Simulation summary

crystal & symmetry & case & method & remark & result \\
\hline
CHf₂N₃Zr₂ & #156 & -1.5% isotropic strain within the (0001) plane & DFT-r2SCAN & - & ε_zz (z normal to the (0001) plane) 0.617 % \\
C₁₂H₁₂Se₄ & #12 & at 4.5 gigapascals & HSE06+D3 & - & calculated direct gap E_g,dir 2.097 eV \\
Co₅Ir & #123 & -1% isotropic strain within the (001) plane & PBEsol+DMFT & - & highest long-lived on-site d-electron moment in the paramagnetic (PM) phase 0.803 Bohr magnetons; max. d-shell μ_inst 1.625 Bohr magnetons; quasiparticle mass enhancement 2.067 \\
C₄H₈N₂O₄ & #12 & under +1.2% shear between [100] and [010] & DFT (LDA) & doubtful & conduction-band effective mass 1.79 mₑ \\
Ba2UMnO6 & Fm-3m & - & optB88-vdW+U & doubtful: the cell isn't fully relaxed & mean atomic volume 14.8 Å³/atom \\
CdO₄Zn₃ & #115 & - & DFT-r2SCAN & - & reflectivity at 589 nm 13.35 %; RI at 589 nm 2.005; Im(ñ) at 589 nm 0.476; RI at 193 nm 1.907; Im(ñ) at 193 nm 0.491 \\
BaO₆Pb₄Sr & #38 & - & DFT-PBEsol & - & mean atomic volume 20.7 Å³/atom \\
Al₃Fe₂Ir & #123 & - & DFT-r2SCAN & - & lattice parameter a 2.916 angstrom; c lattice constant 8.595 angstrom; theoretical density 8.742 g/cc; average distance from each atom to its closest neighbor 2.493 angstrom \\